Calculated properties

[binary-encounter-Bethe (BEB) theory on Hartree-Fock orbitals with an ωB97M-V threshold] gaseous ZrCp(OH)3, name: (cyclopentadienyl)trihydroxozirconium (remark: not checked against measurements; Hartree-Fock's electronic state may differ from DFT's): total electron-impact ionization cross section at 10 eV = 0.311 Å², total electron-impact ionization cross section at 12 eV = 1.00 Å², total electron-impact ionization cross section at 15 eV = 2.52 Å², total electron-impact ionization cross section at 20 eV = 6.32 Å², total electron-impact ionization cross section at 30 eV = 12.3 Å², total electron-impact ionization cross section at 50 eV = 17.7 Å²
[binary-encounter-Bethe (BEB) theory on Hartree-Fock orbitals with an ωB97M-V threshold] gaseous SeMeBr, name: bromo(methyl)selenium (remark: not checked against measurements): total electron-impact ionization cross section at 10 eV = 0.327 Å², total electron-impact ionization cross section at 12 eV = 0.950 Å², total electron-impact ionization cross section at 15 eV = 2.58 Å², total electron-impact ionization cross section at 20 eV = 5.27 Å², total electron-impact ionization cross section at 30 eV = 8.62 Å², total electron-impact ionization cross section at 50 eV = 11.0 Å²
[binary-encounter-Bethe (BEB) theory on Hartree-Fock orbitals with an ωB97M-V threshold] gaseous SiMeI, name: iodo(methyl)silicon (remark: not checked against measurements): total electron-impact ionization cross section at 10 eV = 0.382 Å², total electron-impact ionization cross section at 12 eV = 1.56 Å², total electron-impact ionization cross section at 15 eV = 3.58 Å², total electron-impact ionization cross section at 20 eV = 6.53 Å², total electron-impact ionization cross section at 30 eV = 9.97 Å², total electron-impact ionization cross section at 50 eV = 12.0 Å²
[binary-encounter-Bethe (BEB) theory on Hartree-Fock orbitals with an ωB97M-V threshold] gaseous SiF2Cl, name: chlorodifluorosilyl radical (remark: not checked against measurements): total electron-impact ionization cross section at 10 eV = 0.00917 Å², total electron-impact ionization cross section at 12 eV = 0.164 Å², total electron-impact ionization cross section at 15 eV = 0.562 Å², total electron-impact ionization cross section at 20 eV = 1.71 Å², total electron-impact ionization cross section at 30 eV = 4.00 Å², total electron-impact ionization cross section at 50 eV = 6.19 Å²
[binary-encounter-Bethe (BEB) theory on Hartree-Fock orbitals with an ωB97M-V threshold] gaseous MoOCl(NH2), name: amidochlorooxomolybdenum (remark: not checked against measurements; Hartree-Fock's electronic state may differ from DFT's; a ground state's spin is unsure): total electron-impact ionization cross section at 10 eV = 0.106 Å², total electron-impact ionization cross section at 12 eV = 0.299 Å², total electron-impact ionization cross section at 15 eV = 1.33 Å², total electron-impact ionization cross section at 20 eV = 3.73 Å², total electron-impact ionization cross section at 30 eV = 7.14 Å², total electron-impact ionization cross section at 50 eV = 10.1 Å²
[binary-encounter-Bethe (BEB) theory on Hartree-Fock orbitals with an ωB97M-V threshold] gaseous InMe2(NCO), name: (isocyanato)dimethylindium (remark: not checked against measurements): total electron-impact ionization cross section at 10 eV = 0.0359 Å², total electron-impact ionization cross section at 12 eV = 0.421 Å², total electron-impact ionization cross section at 15 eV = 1.43 Å², total electron-impact ionization cross section at 20 eV = 4.16 Å², total electron-impact ionization cross section at 30 eV = 8.38 Å², total electron-impact ionization cross section at 50 eV = 12.4 Å²
[binary-encounter-Bethe (BEB) theory on Hartree-Fock orbitals with an ωB97M-V threshold] gaseous PH2(SMe), name: (methanethiolato)phosphine (remark: not checked against measurements): total electron-impact ionization cross section at 10 eV = 0.163 Å², total electron-impact ionization cross section at 12 eV = 0.900 Å², total electron-impact ionization cross section at 15 eV = 2.30 Å², total electron-impact ionization cross section at 20 eV = 4.89 Å², total electron-impact ionization cross section at 30 eV = 8.31 Å², total electron-impact ionization cross section at 50 eV = 10.7 Å²
[binary-encounter-Bethe (BEB) theory on Hartree-Fock orbitals with an ωB97M-V threshold] gaseous HfI4, name: hafnium tetraiodide (remark: not checked against measurements; Hartree-Fock's electronic state may differ from DFT's): total electron-impact ionization cross section at 10 eV = 0.289 Å², total electron-impact ionization cross section at 12 eV = 2.08 Å², total electron-impact ionization cross section at 15 eV = 7.16 Å², total electron-impact ionization cross section at 20 eV = 13.7 Å², total electron-impact ionization cross section at 30 eV = 20.5 Å², total electron-impact ionization cross section at 50 eV = 24.1 Å²
[binary-encounter-Bethe (BEB) theory on Hartree-Fock orbitals with an ωB97M-V threshold] gaseous ReO2(OH), name: hydroxodioxorhenium (remark: not checked against measurements; Hartree-Fock's electronic state may differ from DFT's): total electron-impact ionization cross section at 10 eV = 0.0248 Å², total electron-impact ionization cross section at 12 eV = 0.262 Å², total electron-impact ionization cross section at 15 eV = 0.698 Å², total electron-impact ionization cross section at 20 eV = 2.19 Å², total electron-impact ionization cross section at 30 eV = 4.79 Å², total electron-impact ionization cross section at 50 eV = 7.25 Å²
[binary-encounter-Bethe (BEB) theory on Hartree-Fock orbitals with an ωB97M-V threshold] gaseous TeHMe, name: hydrido(methyl)tellurium (remark: not checked against measurements): total electron-impact ionization cross section at 10 eV = 0.566 Å², total electron-impact ionization cross section at 12 eV = 1.33 Å², total electron-impact ionization cross section at 15 eV = 2.67 Å², total electron-impact ionization cross section at 20 eV = 4.73 Å², total electron-impact ionization cross section at 30 eV = 7.26 Å², total electron-impact ionization cross section at 50 eV = 8.77 Å²
[binary-encounter-Bethe (BEB) theory on Hartree-Fock orbitals with an ωB97M-V threshold] gaseous Mo(O2CH)3, name: tris(formato)molybdenum (remark: not checked against measurements; Hartree-Fock's electronic state may differ from DFT's): total electron-impact ionization cross section at 10 eV = 0.0611 Å², total electron-impact ionization cross section at 12 eV = 0.189 Å², total electron-impact ionization cross section at 15 eV = 0.929 Å², total electron-impact ionization cross section at 20 eV = 3.47 Å², total electron-impact ionization cross section at 30 eV = 8.64 Å², total electron-impact ionization cross section at 50 eV = 13.9 Å²
[binary-encounter-Bethe (BEB) theory on Hartree-Fock orbitals with an ωB97M-V threshold] gaseous LiCl, name: lithium chloride (remark: not checked against measurements): total electron-impact ionization cross section at 10 eV = 0.00498 Å², total electron-impact ionization cross section at 12 eV = 0.797 Å², total electron-impact ionization cross section at 15 eV = 2.10 Å², total electron-impact ionization cross section at 20 eV = 3.66 Å², total electron-impact ionization cross section at 30 eV = 5.27 Å², total electron-impact ionization cross section at 50 eV = 6.17 Å²
[binary-encounter-Bethe (BEB) theory on Hartree-Fock orbitals with an ωB97M-V threshold] gaseous Ru(chd)(CO)3, name: tricarbonyl(1,3-cyclohexadiene)ruthenium (remark: not checked against measurements; Hartree-Fock's electronic state may differ from DFT's): total electron-impact ionization cross section at 10 eV = 0.418 Å², total electron-impact ionization cross section at 12 eV = 1.32 Å², total electron-impact ionization cross section at 15 eV = 3.34 Å², total electron-impact ionization cross section at 20 eV = 7.80 Å², total electron-impact ionization cross section at 30 eV = 15.9 Å², total electron-impact ionization cross section at 50 eV = 23.3 Å²
[binary-encounter-Bethe (BEB) theory on Hartree-Fock orbitals with an ωB97M-V threshold] gaseous BiH3, name: bismuth trihydride (remark: not checked against measurements): total electron-impact ionization cross section at 10 eV = 0.0368 Å², total electron-impact ionization cross section at 12 eV = 0.500 Å², total electron-impact ionization cross section at 15 eV = 1.86 Å², total electron-impact ionization cross section at 20 eV = 3.57 Å², total electron-impact ionization cross section at 30 eV = 5.44 Å², total electron-impact ionization cross section at 50 eV = 6.34 Å²
[binary-encounter-Bethe (BEB) theory on Hartree-Fock orbitals with an ωB97M-V threshold] gaseous Zn(SH), name: (sulfanyl)zinc (remark: not checked against measurements): total electron-impact ionization cross section at 10 eV = 0.340 Å², total electron-impact ionization cross section at 12 eV = 1.09 Å², total electron-impact ionization cross section at 15 eV = 2.35 Å², total electron-impact ionization cross section at 20 eV = 4.09 Å², total electron-impact ionization cross section at 30 eV = 6.06 Å², total electron-impact ionization cross section at 50 eV = 7.35 Å²
[binary-encounter-Bethe (BEB) theory on Hartree-Fock orbitals with an ωB97M-V threshold] gaseous RuH2(CO)4, name: tetracarbonyldihydridoruthenium (remark: not checked against measurements; Hartree-Fock's electronic state may differ from DFT's): total electron-impact ionization cross section at 10 eV = 0.0382 Å², total electron-impact ionization cross section at 12 eV = 0.336 Å², total electron-impact ionization cross section at 15 eV = 1.51 Å², total electron-impact ionization cross section at 20 eV = 3.69 Å², total electron-impact ionization cross section at 30 eV = 8.60 Å², total electron-impact ionization cross section at 50 eV = 13.3 Å²
[binary-encounter-Bethe (BEB) theory on Hartree-Fock orbitals with an ωB97M-V threshold] gaseous Si(vinyl)4, name: tetravinylsilane (remark: not checked against measurements): total electron-impact ionization cross section at 10 eV = 0.0539 Å², total electron-impact ionization cross section at 12 eV = 1.15 Å², total electron-impact ionization cross section at 15 eV = 3.65 Å², total electron-impact ionization cross section at 20 eV = 8.34 Å², total electron-impact ionization cross section at 30 eV = 15.4 Å², total electron-impact ionization cross section at 50 eV = 21.2 Å²